DFT results

At the rev-vdW-DF2 level, CH3CHCHC_ad → CH3CCHC_ad + H_ad on the (010) facet of ScSi terminated by both Sc and Si (axis lengths c < a < b) (remark: not checked against measurements) shows a reaction energy (each species adsorbed separately) of -0.10 eV.
According to PBEsol, Co diffusion along the Σ19 (331)[1-10] symmetric tilt grain boundary in fcc Cu (remark: the same calculation in r2SCAN missed its lab check) has an activation energy including any defect formation (along [1-10]) of 1.37 eV, an activation energy including any defect formation (along [11-6]) of 1.41 eV, an activation energy in the easiest direction minus the bulk's of -0.99 eV and an activation energy in the easiest direction minus the bulk's, plus the segregation energy of -0.99 eV.
At the harmonic transition-state theory on rev-vdW-DF2 level, the dissociation of SiH2I2* into SiH2I* and I* on the Si-terminated (112) surface of tetragonal WSi2 precovered with 5.6 I atoms/nm² (periodic surface cell of 1.24 square nanometres) (remark: this method missed its lab check on clean surfaces' barriers; the surface itself rearranges; the layer has a lower arrangement that the search missed; the layer rearranges into a higher form than its reference, and a lower one may exist; may include a further rebuilding of the surface) shows a log10 of the forward rate constant in s⁻¹ (200 °C) of -5.4, a log10 of the forward rate constant in s⁻¹ (300 °C) of -2.3 and a log10 of the forward rate constant in s⁻¹ (400 °C) of -0.1.
At the r2SCAN level, a periodically ordered alloy containing 1 Cd_In per 8 In lattice sites in indium phosphide (InP) (No. 216) (electrically neutral F-43m cell of In7CdP8, shear loading along [11-2] on (111), fully relaxed apart from the imposed shear) shows a distance between the Cd-P neighbours that the load stretches most (at 38.5% shear strain) of 2.644 Å, a distance between the Cd-P neighbours that the load stretches most (at 42% shear strain) of 2.672 Å and a distance between the Cd-P neighbours that the load stretches most (at 45.5% shear strain) of 2.702 Å.